Simulation summary

## F interstitial in amorphous Ga-Zn-O (Ga:Zn = 5:1), defect charge -1, fluoride anion with Ga–F bonds of 1.96 Å and 2.00 Å
DFT-r2SCAN results
remark: a learned potential made the glass
highest harmonic wavenumber of the defect's atoms, with the host held: 374 cm-1
Bader charge of that F: -0.79 e

## interstitial Cl in amorphous In-Ga-Zn oxide (In:Ga:Zn = 1:2:1), charge -1, as a chloride ion, with Cl bonded to Zn at 2.41 Å, Ga at 2.43 Å
DFT-r2SCAN results
remark: a learned potential made the glass
highest harmonic wavenumber of the defect's atoms, with the host held: 255 cm-1
Bader charge of that Cl: -0.67 e

## N on O's site in amorphous Ga2O3, charge -1, as a nitride ion, with N bonded to Ga at 1.81 Å, Ga at 1.83 Å, Ga at 1.85 Å
DFT-r2SCAN results
remark: a learned potential made the glass
highest harmonic wavenumber of the defect's atoms, with the host held: 884 cm-1
Bader charge of that N: -1.64 e

## one Cl atom replacing one O atom in a-InGaZnO₄ at a reduced density of 5.24 g/cm³, charge -1, as a chloride ion, with two electrons trapped near it, with Cl bonded to Ga at 2.29 Å, In at 2.69 Å, In at 2.90 Å
DFT-r2SCAN results
remark: a learned potential made the glass; in a larger cell the conduction band may take its electrons
highest harmonic wavenumber of the defect's atoms, with the host held: 273 cm-1
Bader charge of that Cl: -0.67 e

## chlorine-on-oxygen substitutional defect in amorphous indium-gallium-zinc oxide (In:Ga:Zn molar ratio of 1:1:2), charge -1, as a chloride ion, with two electrons trapped near it, with Cl bonded to In at 2.45 Å, Zn at 2.75 Å, In at 2.79 Å
DFT-r2SCAN results
remark: a learned potential made the glass
highest harmonic wavenumber of the defect's atoms, with the host held: 272 cm-1
Bader charge of that Cl: -0.65 e

## fluorine-on-oxygen substitutional defect in amorphous indium-gallium-zinc oxide (In:Ga:Zn molar ratio of 1:3:6), defect charge +1, fluoride anion with Ga–F bonds of 1.91 Å and 1.92 Å
DFT-r2SCAN results
remark: a learned potential made the glass
highest harmonic wavenumber of the defect's atoms, with the host held: 457 cm-1
Bader charge of that F: -0.79 e

## amorphous gallium zinc oxide (1:5 Ga:Zn) with one O replaced by F, Q = +1, fluoride ion, CN = 3, r(Zn–F) = 1.94/2.11/2.24 Å
DFT-r2SCAN results
remark: a learned potential made the glass
highest harmonic wavenumber of the defect's atoms, with the host held: 385 cm-1
Bader charge of that F: -0.79 e

## nitrogen-on-oxygen substitutional defect in amorphous indium-gallium-zinc oxide (In:Ga:Zn molar ratio of 5:1:3), charge state -1, nitride ion, bond lengths N–Zn 1.94 Å and N–In 2.07, 2.17 and 2.61 Å
DFT-r2SCAN results
remark: a learned potential made the glass; in a larger cell the conduction band may take its electrons
highest harmonic wavenumber of the defect's atoms, with the host held: 664 cm-1
Bader charge of that N: -1.48 e